According to HSE06 on r2SCAN geometries, an O atom (bonded to 1 In, 1 Ga and 2 Zn; 3.97 Å from the defect) at an O vacancy (charge +2; the missing O was bonded to 2 Ga and 1 Zn; nearest metals Ga at 2.1 Å, Zn at 2.2 Å, Ga at 2.6 Å, Zn at 3.0 Å and In at 3.2 Å) in amorphous InGaZnO$_{4}$ (a-InGaZnO$_{4}$) (remark: such values missed their lab check; a learned potential made the glass) has a quadrupole coupling C_Q of ¹⁷O of -3.18 MHz.
At the LDA level, Yb-doped m-HfO$_{2}$ (P21/c), 12.5 cat% Yb, with 3.12% compensating O vacancies (unstressed, disorder represented by a single Hf$_{28}$Yb$_{4}$O$_{62}$ quasirandom cell) (remark: not checked against measurements) shows a shortest edge of the pseudocubic cell of 5.103 Å, a middle edge of the pseudocubic cell of 5.144 Å and a longest edge of the pseudocubic cell of 5.253 Å.
At the rev-vdW-DF2//r2SCAN+rVV10 level, the reaction Te (adatom) + P (top layer) → Te (top layer) + P (adatom) (an adatom's exchange into the top layer) on clean InP (110) (cell cross-section 1.47 nm² parallel to the surface) (remark: not checked against measurements) shows a reaction energy of 0.57 eV and a reaction energy (to the product, at the best site found) of 0.47 eV.
According to PBEsol + Boltzmann transport with a constant relaxation time, TaNiB (Cmcm) (r2SCAN structure, axes c < a < b) (remark: the same calculation in r2SCAN missed its lab check on Hall coefficients for a constant mean free path; a component's sign depends on the scattering that is assumed; so anisotropic that a polycrystal's value can lie far from the mean) has an ordinary weak-field Hall coefficient at 295 K (negative if electron-like) (field along a) of 2.56 ×10⁻¹⁰ m³/C, an ordinary weak-field Hall coefficient at 295 K (negative if electron-like) (field along b) of -0.366 ×10⁻¹⁰ m³/C, an ordinary weak-field Hall coefficient at 295 K (negative if electron-like) (field along c) of -0.351 ×10⁻¹⁰ m³/C and an ordinary weak-field Hall coefficient at 295 K (negative if electron-like) (averaged over directions) of 0.614 ×10⁻¹⁰ m³/C.
At the r2SCAN level, a free-standing 1.09 nm thick (110) film of Ir (Fm-3m) (8 atomic layers, with 9.5 Cl atoms/nm² adsorbed in an ordered layer on the top face, 300 K, current along [1-10], by projection on atomic spheres) (remark: magnetic here, unlike the bulk, perhaps spuriously; functionals differ widely on its moments; the adsorbed atoms are so close that they probably repel and overlap) shows a share of the ballistic conductance (layer 6 from the top) of 9.1 %, a share of the ballistic conductance (layer 7 from the top) of 13.0 % and a share of the ballistic conductance (layer 8 from the top) of 15.6 %.
According to a mean-field microkinetic model on r2SCAN+rVV10//rev-vdW-DF2 (worse than guessing on published processes), the RuH$_{2}$(PF$_{3}$)$_{4}$/N$_{2}$O thermal ALD process for Ru on Ru(0001) (doses: 10 Pa for 2 s then 100 Pa for 10 s, with 5 s purges) (remark: this model missed its lab check; no growth of Ru, with solid RuO2 favoured; that may be false, as this functional puts deposition too far uphill; the precursor alone deposits more if its residues can form a compound) has a net Ru growth per cycle (300 °C) of 0.00 atoms/nm² and a net Ru growth per cycle (400 °C) of 0.00 atoms/nm².
According to HSE06, Au2PbP2 (Cmcm) (r2SCAN structure, axes a < c < b) has a ballistic conductance per area (across the (111) plane) of 0.510 ×10¹⁵ S/m².
At the HSE06 level, Al_Ga + F near the interface of amorphous Al$_{2}$O$_{3}$ on amorphous InGaZnO$_{4}$ (distance from interface 1 into the amorphous InGaZnO$_{4}$: 6.3 Å) (remark: one site in one model; the glass itself may hold the carrier; this method missed its lab check) shows a transition level above valence band of amorphous InGaZnO4 (0/-1) of 0.75 eV.
According to r2SCAN+rVV10, trimethoxy(propyl)silane adsorbed on pristine C54-TiSi$_{2}$(001) (cell footprint 1.57 nm²) (remark: a lower, reacted state exists; includes a rearrangement of the surface; the slab has a lower form) has a change in the cell's dipole moment on adsorption (positive if its positive end points outward) of 0.37 e Å, a change in work function on adsorption of -0.43 eV, a zero-point correction to the adsorption energy of 0.01 eV and a harmonic entropy of adsorption (250 °C, 1 bar) of -251 J/(mol K).
At the RPBE level, Ge (Fd$\bar{3}$m, no. 227) (held under 8 GPa hydrostatic compression) shows a lattice constant a of 5.603 Å.
According to harmonic transition-state theory on rev-vdW-DF2, the reaction Al(CH3)3F* → Al(CH3)3* + F* on Al/Ir-terminated IrAl(110) (remark: this method missed its lab check on barriers; a bond is so stretched that an adsorbate may be little more than its pieces) has a log10 of the backward rate constant in s⁻¹ (300 °C, per site at unit coverages) of 2.4.
At the ωB97M-V without VV10//ωB97X-D3(BJ) level, gaseous Ni(PH3) (name: (phosphine)nickel) shows a dipole moment of 0.34 D.
According to PBEsol, antipolar orthorhombic (Pbca) HfO2 with Ce on 12.5% of the cation sites, with the dopants clustered on neighbouring sites (no applied stress or strain, modeled with a Hf$_{28}$Ce$_{4}$O$_{64}$ cell) (remark: not checked against measurements) has an energy relative to the polar Pca21 phase of -10.7 meV per formula unit.
At the r2SCAN+rVV10 level, the etch step H2O2(g) → H2O (near the surface, with no covalent bond to it) + O (on the site's own Si and its neighbour Ge), with the surface's Si-Ge (the named bond) parted (the first reaction of H2O2 near the Si-Ge dimer bond of (*Ge)(*GeH)(*Si)SiH) on Si0.5Ge0.5(100)-(2×1), with one H on each dimer atom (at a site where one Si atom starts bonded to H at 1.49, Si at 2.36, Ge at 2.40, Ge at 2.45 Å, 1.22 nm² cell) (remark: one random arrangement of the alloy) shows a O-O distance at the transition state (a bond that the reaction breaks) of 1.70 Å and a lower bound on the transition state's imaginary frequency of 385 cm-1.
According to ωB97M-V//ωB97X-D3(BJ), the gas-phase dissociation Ir(allyl)(CO)2⁺ → Ir(CO)2⁺ + allyl (remark: not checked against measurements; a ground state's spin is unsure) has a dissociation energy at 0 K of 4.00 eV.
At the rev-vdW-DF2 level, CCHCHCHCCCH2CO adsorbed on Rh(211) shows a net Bader charge on the adsorbate of -1.01 e, a work function change on adsorption (one adsorbate per 1.07 nm²) of -0.61 eV and a highest harmonic wavenumber of the adsorbate of 3081 cm-1.